compound & symmetry & case & theory & remark & result & experimental value \\
\hline
Au$_{6}$GeBi$_{2}$ & P$\bar{3}$m1 & (0001) surface, 5.8 Å thick film & SCAN+rVV10 & - & calculated bandgap 0.00 eV & - \\
MgCN$_{2}$ & I$\bar{4}$2d & (110) surface, 6.3 Å thick film & r2SCAN & - & electron affinity (EA) 1.85 eV & - \\
CdTe & Pnma & (001) surface, 15.3 Å thick film & PBEsol+D3(BJ) & - & electron affinity (EA) 4.02 eV & CdTe (F-43m): electron affinity = 4.4 eV (approximate value) \\
Ta2O5 & Cmmm & Te substituting for Ta, 12.5% Te & r2SCAN & - & a-axis lattice constant 3.862 Å; b lattice parameter 13.06 Å; unit cell dimension c 3.861 Å; mean dopant–neighbour distance over the 6 closest atoms 2.026 Å; relative change in mean atomic volume 0.868 % & - \\
CdSe & P4$_{2}$/mnm & - & HSE06 & - & photon energy at which the absorption coefficient reaches 10 μm⁻¹ 3.316 eV; optical constant n at 193 nm 2.106; optical constant k at λ = 193 nm 1.365 & CdSe (P63mc): refractive index = 2.6 (300 K, near the band gap, on its long-wavelength side) \\
NbW$_{3}$ & Fm$\bar{3}$m & - & PET-OMAD-S (machine-learned potential) & - & formation energy -0.04 eV atom⁻¹ & - \\
ordered Sr$_{3.5}$Ca$_{0.5}$NiS$_{6}$ & R32 & - & B1WC & - & calculated bandgap 1.26 eV & - \\
Cd3Y3Au2Ag & P-62m & - & SCAN & doubtful: it includes the strain energy of another functional's geometry & formation energy -0.76 eV atom⁻¹ & - \\
Zn2GeO4 & I41/amd & B substituting for Ge, 1 in 4 & r2SCAN & - & highest spin magnetic moment among all atomic sites 0.137 μ_B & - \\
Pd$_{7}$Au$_{2}$ & C2/m & - & PET-OMAD-S (machine-learned potential) & - & bulk modulus B$_{0}$ 176 GPa & - \\
Ti$_{4}$NiAgAl$_{6}$ & Imm2 & neutral Ni$_{Al}$ defect (site 4 of 6), 24-atom simulation cell & LDA & - & electronic density of states near the Fermi level (within about 0.4 eV) 0.764 states/eV per atom & - \\
Pt3Cu & R-3m & (11-20) surface, 6.8 Å film & HSE06 & - & electronic density of states near the Fermi level (within about 0.2 eV) 0.491 states/eV per atom & - \\
GeS2O8 & C2/m & F substituting for O (site 2 of 3), 1 in 24 & r2SCAN+D3(BJ)-ATM & doubtful: it includes the strain energy of another functional's geometry & energy of substitution 0.69 eV & - \\
CsVO$_{3}$ & Pbcm & (010) surface, 12.1 Å thick film & HSE06 & - & ionization potential (IP) 7.00 eV & - \\
ordered Sn$_{0.6}$Ge$_{0.4}$Se$_{2}$ & P$\bar{3}$m1 & Pb$_{Sn}$ defect (site 2 of 2), 1 of 9 replaced & HSE06 & - & electronic density of states near the Fermi level (within about 0.4 eV) 0.249 states/eV per atom & - \\
BaWN$_{3}$ & C2/m & (001) surface, 12.4 Å thick film & PBEsol & - & E$_{surf}$ 1.03 J m⁻² & - \\
Ti2IrRh & Cmcm & - & PBEsol & - & electronic density of states near the Fermi level (within about 0.2 eV) 0.553 states/eV per atom & - \\
Y$_{3}$Pt$_{2}$Si$_{3}$ & Cmcm & - & MACE-MPA-0 (machine-learned potential) & - & mean atomic volume 19.7 A^3/atom & - \\
YSiO & R$\bar{3}$m & (11$\bar{2}$0) surface, 7.5 Å thick film & rev-vdW-DF2 & doubtful: it includes the strain energy of another functional's geometry & E$_{surf}$ 1.50 J m⁻² & - \\
Rh4NiZn & C2/m & (010) surface, 11.8 Å film & r2SCAN & - & mean nearest-neighbor separation 2.555 Å; slab thickness d between the centres of the outermost atoms 10.36 Å; minimum nearest-neighbour distance 2.508 Å & - \\
Pt$_{5}$HgAl$_{2}$ & Cmmm & - & PET-OMAD-S (machine-learned potential) & - & mean atomic volume 15.1 A^3/atom & - \\
FeCoAl2 & Pmma & Ge substituting for Al (next to 2 Co and 6 Fe), 1 in 16 & r2SCAN+rVV10 & doubtful: it includes the strain energy of another functional's geometry & energy of substitution 0.07 eV & - \\
Mo$_{7}$W$_{2}$Ir$_{3}$Pt$_{3}$Al$_{9}$ & P1 & - & PET-OMAD-S (machine-learned potential) & - & mean atomic volume 14.8 A^3/atom & - \\
Mn$_{5}$Fe & - & slab cut parallel to the (010) plane, film thickness ~11 Å & PBEsol & doubtful & electronic density of states near the Fermi level (within about 0.2 eV) 1.528 states/eV per atom; DOS spin polarization near E$_{F}$ 2.28 %; highest spin magnetic moment among all atomic sites 1.884 μ_B & - \\